First-principles data

crystal & space group & functional & E$_{f}$ [eV atom⁻¹] \\
\hline
ScZrCSe & P-6m2 & DFT-r2SCAN & -1.4 \\
intermetallic Ir$_{2}$VGa & I4/mmm & DFT-r2SCAN & -0.6 \\
LuCmV$_{2}$O$_{8}$ & I$\bar{4}$m2 & DFT-r2SCAN & -3.2 \\
intermetallic FePd$_{12}$Ag$_{3}$ & P4/mmm & DFT-r2SCAN & -0.1 \\
intermetallic WAl$_{4}$ & Cm & DFT-r2SCAN & -0.2 \\
intermetallic BaCa$_{4}$Ag$_{2}$ & P2$_{1}$/m & DFT-r2SCAN & -0.2 \\
Cs$_{3}$Sr$_{2}$Br$_{2}$Cl$_{5}$ & I4/mmm & r2SCAN+rVV10 & -2.5 \\
intermetallic Sc$_{6}$Ir$_{2}$In & Immm & DFT-r2SCAN & -0.7 \\